## InP(110) slab, initially bare, with H surface coverage of 4.1 atoms per square nanometre, reaction 1/2 H2(g) → H(surface), 1.47 nm² cell
rev-vdW-DF2//r²SCAN+rVV10 results
remark: r2SCAN+rVV10 missed its lab check on metals
mean energy change of the reaction on going from zero to this coverage: -0.14 eV
average ΔE of reaction over the coverage range from 2.7 per nm² to the present coverage: -0.20 eV

## amorphous HfO2 surface with an initial OH density of 6.7 nm⁻², after uptake of 0.8 HCl nm⁻², reaction HCl(g) → HCl(surface, split or whole), 1.20 nm² cell
(RPA+rSE)@PBEsol//r²SCAN+rVV10 results
remark: not checked against measurements; a rebuilt layer, which a real surface needn't reach; one patch of a glass that a learned potential made; rSE may overbind here
mean energy change of the reaction on going from zero to this coverage: -1.90 eV

## GaN(10-10) slab with 2.0 HF per nm² adsorbed on its originally bare surface, reaction HF(g) → HF(surface, split or whole), 0.99 nm² cell
rev-vdW-DF2//r²SCAN+rVV10 results
remark: not checked against measurements
mean energy change of the reaction on going from zero to this coverage: -2.75 eV
average ΔE of reaction over the coverage range from 1.0 per nm² to the present coverage: -2.98 eV

## Ir(111) + 1.3 N/nm² (adsorbed on the bare surface), reaction NH3(g) → N(surface) + 3/2 H2(g), 0.76 nm² cell
r²SCAN+rVV10 results
remark: this method missed its lab check
mean energy change of the reaction on going from zero to this coverage: 0.61 eV

## α-cristobalite SiO2(101) with 4.9 single silanols per nm², after replacing 0.6 OH per nm² by Cl, reaction OH(surface) + HCl(g) → Cl(surface) + H2O(g), 1.63 nm² cell
r²SCAN+rVV10 results
remark: not checked against measurements
mean energy change of the reaction on going from zero to this coverage: 0.17 eV

## initially bare Ge(100), with buckled dimers (p(2×2)), after adsorbing 4.7 H per nm², reaction 1/2 H2(g) → H(surface), 1.28 nm² cell
r²SCAN+rVV10 results
remark: this method missed its lab check on metals
mean energy change of the reaction on going from zero to this coverage: -0.65 eV
average ΔE of reaction over the coverage range from 3.1 per nm² to the present coverage: -0.70 eV

## H-adsorbed diamond(100) (θ = 15.8 H/nm², clean starting surface: 2×1, symmetric dimers), reaction H(g) → H(surface), 1.01 nm² cell
r²SCAN+rVV10 results
remark: this method missed its lab check on metals; r2SCAN+rVV10's magnetism here may be an artefact
mean energy change of the reaction on going from zero to this coverage: -4.34 eV

## Mo(110) + 28.6 H/nm² (adsorbed on the bare surface), reaction 1/2 H2(g) → H(surface), 0.84 nm² cell
RPBE//r²SCAN+rVV10 results
remark: r2SCAN+rVV10 missed its lab check; a rebuilt layer, which a real surface needn't reach
mean energy change of the reaction on going from zero to this coverage: -0.15 eV
average ΔE of reaction over the coverage range from 21.5 per nm² to the present coverage: 0.36 eV

## (100)-(2×1) Si0.5Ge0.5 with a single H on each dimer atom, having adsorbed 4.9 HCl per nm², reaction HCl(g) → HCl(surface, split or whole), 1.23 nm² cell
r²SCAN+rVV10 results
remark: this method missed its lab check on metals; a rebuilt layer, which a real surface needn't reach; one random arrangement of the alloy
mean energy change of the reaction on going from zero to this coverage: -0.83 eV
average ΔE of reaction over the coverage range from 3.3 per nm² to the present coverage: -0.75 eV

## Cu(100) + 7.9 N/nm² (adsorbed on the bare surface), reaction NH3(g) → N(surface) + 3/2 H2(g), 1.01 nm² cell
RPBE//r²SCAN+rVV10 results
remark: r2SCAN+rVV10 missed its lab check
mean energy change of the reaction on going from zero to this coverage: 1.72 eV

## initially bare wurtzite ZnO(10-10) with 4.5 O per 100 Å² replaced by S, reaction O(surface) + 1/2 S2(g) → S(surface) + 1/2 O2(g), 1.34 nm² cell
r²SCAN+rVV10 results
remark: not checked against measurements
mean energy change of the reaction on going from zero to this coverage: 0.62 eV

## hydroxyl-covered MgO(111) with a starting bridging OH coverage of 13.1 nm⁻², after ligand exchange of 6.6 OH per nm² for Cl, reaction OH(surface) + 1/2 Cl2(g) → Cl(surface) + 1/2 O2(g) + 1/2 H2(g), 0.92 nm² cell
RPBE//r²SCAN+rVV10 results
remark: not checked against measurements
mean energy change of the reaction on going from zero to this coverage: 1.74 eV

## Ag(111) + 4.6 I/nm² (adsorbed on the bare surface), reaction I(g) → I(surface), 0.86 nm² cell
r²SCAN+rVV10 results
remark: this method missed its lab check
mean energy change of the reaction on going from zero to this coverage: -2.92 eV

## TiN(111), with a full layer of O in the places of the next N, after adsorbing 3.2 Cl per nm², reaction 1/2 Cl2(g) → Cl(surface), 0.93 nm² cell
rev-vdW-DF2//r²SCAN+rVV10 results
remark: not checked against measurements; a rebuilt layer, which a real surface needn't reach
mean energy change of the reaction on going from zero to this coverage: -1.92 eV

## initially bare amorphous Al2O3, after adsorbing 5.4 HCl per nm², reaction HCl(g) → HCl(surface, split or whole), 1.11 nm² cell
rev-vdW-DF2//r²SCAN+rVV10 results
remark: not checked against measurements; a rebuilt layer, which a real surface needn't reach; one patch of a glass that a learned potential made
mean energy change of the reaction on going from zero to this coverage: -1.36 eV
average ΔE of reaction over the coverage range from 2.7 per nm² to the present coverage: -0.85 eV

## NiAl(110) slab, initially bare, with N surface coverage of 8.7 atoms per square nanometre, reaction N(g) → N(surface), 0.92 nm² cell
r²SCAN+rVV10 results
remark: this method missed its lab check; a rebuilt layer, which a real surface needn't reach; r2SCAN+rVV10's magnetism here may be an artefact; this coverage is unstable against its neighbours, or a lower structure was missed
mean energy change of the reaction on going from zero to this coverage: -5.22 eV

## AlN(10-10) slab, initially bare, with H surface coverage of 13.0 atoms per square nanometre, reaction 1/2 H2(g) → H(surface), 0.93 nm² cell
HSE06//r²SCAN+rVV10 results
remark: not checked against measurements
mean energy change of the reaction on going from zero to this coverage: -0.84 eV
average ΔE of reaction over the coverage range from 8.6 per nm² to the present coverage: -0.75 eV

## rearranged model of NH2- and NH-bearing amorphous Si3N4 with HF adsorbed at an areal density of 1.7 nm⁻², reaction HF(g) → HF(surface, split or whole), 1.16 nm² cell
RPBE//r²SCAN+rVV10 results
remark: not checked against measurements; a rebuilt layer, which a real surface needn't reach; its edge-sharing tetrahedra may be unusually reactive; one patch of a glass that a learned potential made
mean energy change of the reaction on going from zero to this coverage: -2.31 eV
average ΔE of reaction over the coverage range from 0.9 per nm² to the present coverage: -2.24 eV

## Ru(10-10) + 8.7 O/nm² (adsorbed on the bare surface), reaction H2O(g) → O(surface) + H2(g), 0.92 nm² cell
RPBE//r²SCAN+rVV10 results
remark: r2SCAN+rVV10 missed its lab check; r2SCAN+rVV10's magnetism here may be an artefact
mean energy change of the reaction on going from zero to this coverage: 0.10 eV

## restructured amorphous Ta2O5 surface bearing OH groups following uptake of 1.6 HF per nm², reaction HF(g) → HF(surface, split or whole), 1.27 nm² cell
rev-vdW-DF2//r²SCAN+rVV10 results
remark: not checked against measurements; one patch of a glass that a learned potential made
mean energy change of the reaction on going from zero to this coverage: -1.32 eV
average ΔE of reaction over the coverage range from 0.8 per nm² to the present coverage: -1.44 eV

## initially bare (-111) surface of monoclinic ZrO2 with sulfur replacing 3.0 oxygen atoms per square nanometer, reaction O(surface) + H2S(g) → S(surface) + H2O(g), 1.33 nm² cell
r²SCAN+rVV10 results
remark: not checked against measurements
mean energy change of the reaction on going from zero to this coverage: -0.17 eV
average ΔE of reaction over the coverage range from 1.5 per nm² to the present coverage: 0.06 eV

## 4H-SiC(0001), with one H on each top Si atom, after adsorbing 4.1 HF per nm², reaction HF(g) → HF(surface, split or whole), 0.98 nm² cell
(RPA+rSE)@PBEsol//r²SCAN+rVV10 results
remark: r2SCAN+rVV10 missed its lab check on metals; a rebuilt layer, which a real surface needn't reach; on the hexagonally stacked one of this polytype's two terraces
mean energy change of the reaction on going from zero to this coverage: -1.07 eV

## initially clean rutile TiO2(110) with 5.2 O atoms per nm² each replaced by 2 Br atoms, reaction O(surface) + 2 HBr(g) → 2 Br(surface) + H2O(g), 1.15 nm² cell
HSE06//r²SCAN+rVV10 results
remark: not checked against measurements; a rebuilt layer, which a real surface needn't reach; sensitive to the slab's thickness
mean energy change of the reaction on going from zero to this coverage: -0.19 eV
average ΔE of reaction over the coverage range from 3.5 per nm² to the present coverage: 0.20 eV

## Al(110) + 4.4 I/nm² (adsorbed on the bare surface), reaction I(g) → I(surface), 0.90 nm² cell
rev-vdW-DF2//r²SCAN+rVV10 results
remark: r2SCAN+rVV10 missed its lab check
mean energy change of the reaction on going from zero to this coverage: -2.73 eV